crystal, space group, functional, result
Sc2Mo4Al3C3, C2/c, r2SCAN, mean Bader charge (Sc) 1.59 e; mean Bader charge (Mo) 0.34 e; mean Bader charge (Al) 0.07 e; mean Bader charge (C) -1.59 e
BrCl5Sn3, C2/m, r2SCAN+rVV10, mean Bader charge (Sn) 1.34 e; mean Bader charge (Br) -0.60 e; mean Bader charge (Cl) -0.68 e
Bi6Se10Sn, R-3m, r2SCAN+rVV10, mean Bader charge (Bi) 1.10 e; mean Bader charge (Sn) 0.96 e; mean Bader charge (Se) -0.75 e
AlLaPdPt, R3m, r2SCAN, mean Bader charge (La) 1.60 e; mean Bader charge (Pd) -1.25 e; mean Bader charge (Pt) -2.06 e; mean Bader charge (Al) 1.71 e
OPdSc2, C2/m, r2SCAN, mean Bader charge (Sc) 1.69 e; mean Bader charge (Pd) -1.91 e; mean Bader charge (O) -1.46 e
Ba3CaPb2O6, P-3m1, r2SCAN, mean Bader charge (Ba) 1.53 e; mean Bader charge (Ca) 1.56 e; mean Bader charge (Pb) 1.00 e; mean Bader charge (O) -1.36 e
Am5O12Ta2, C2/m, r2SCAN, mean Bader charge (Am) 2.01 e; mean Bader charge (Ta) 2.93 e; mean Bader charge (O) -1.33 e
Ca3In2O12Si3 garnet, -, r2SCAN, mean Bader charge (Ca) 1.63 e; mean Bader charge (In) 2.04 e; mean Bader charge (Si) 3.30 e; mean Bader charge (O) -1.57 e
Ge13PPdSi17, P1, r2SCAN, mean Bader charge (Pd) -0.74 e; mean Bader charge (Ge) -0.15 e; mean Bader charge (Si) 0.21 e; mean Bader charge (P) -0.87 e
Mg2RhAg, P4/mmm, r2SCAN, mean Bader charge (Mg) 1.57 e; mean Bader charge (Rh) -1.98 e; mean Bader charge (Ag) -1.16 e
BeS2Zn, Cm, r2SCAN, mean Bader charge (Zn) 0.95 e; mean Bader charge (Be) 1.68 e; mean Bader charge (S) -1.32 e
O2PuTeY, I4mm, r2SCAN, mean Bader charge (Y) 2.13 e; mean Bader charge (Pu) 1.94 e; mean Bader charge (O) -1.38 e; mean Bader charge (Te) -1.31 e